optB88-vdW predicts that AgAuSe [Cmcm] (remark: doubtful: it relaxed to a cell whose proportions differ from the given one's by over 8%) has a calculated E$_{g}$ of 0.00 eV.